Simulation summary

Calculations on a sheet of PbSn3O4 (Amm2) (1 layer) with DFT (LDA) yield a cleavage energy of 0.57 J/m2.
With DFT (PBE), we obtain for the (100) Co2ZrSi2 surface (I4/mmm) (t_film = 5.6 Å) a surface energy of 2.69 J/m2.